Calculated properties

Crystal	Symmetry	Case	Method	Result
orthorhombic N$_6$Ti$_3$W	#36	-	PET-OMAD-S (machine-learned potential)	shear modulus (Hill average) 56.54 GPa; Young's modulus (Hill average) 151.8 GPa; Poisson's ratio (Hill average) 0.342; longitudinal speed of sound in a polycrystal 5.995 km/s; transverse speed of sound in a polycrystal 2.937 km/s; elastic Debye temperature 449.5 K
Cs4Pb4I3Cl9	Pm	+3% biaxial strain in the (100) plane	GGA-PBEsol	mean electron mass 0.80 electron masses